| Crystal | Case | Functional | Remark | Electron affinity [eV] |
|---|---|---|---|---|
| Sn2CO2 | sheet, +1.5% biaxial strain in its plane | GGA-PBEsol | - | 6.18 |
| WS2 | two-dimensional crystal, biaxial strain ε∥ = +0.75% | GGA-PBEsol | - | 3.94 |
| ZrPtSe4 | two-dimensional crystal | HSE06 hybrid DFT | - | 4.68 |
| Ga6Te3Se2S | two-dimensional crystal, +1.5% uniaxial strain along the shortest lattice vector | PBE0 | doubtful | 3.94 |
| Sn3PbS2Se2 | two-dimensional crystal | r2SCAN meta-GGA | doubtful | 2.82 |
| W2SSe3 | sheet | LAK | doubtful | 3.27 |
| P | two-dimensional crystal, biaxial strain ε∥ = +0.8% | GGA-PBE | - | 4.07 |
| Sb8Se6Te5S | two-dimensional crystal | PBE+D3(BJ) | doubtful | 3.91 |
| ordered W0.5Mo0.5S2 | two-dimensional crystal, uniaxially strained in-plane by -1.5%, normal to a shortest lattice vector | GGA-PBE | - | 4.06 |
| Hf2TiS3Se3 | two-dimensional crystal | SCAN | - | 5.33 |
| BiSbTe3 | two-dimensional crystal, biaxial strain ε∥ = +3.2% | PBE+rVV10L | - | 4.78 |
| PtSSe | two-dimensional crystal | GGA-PBEsol | doubtful | 4.81 |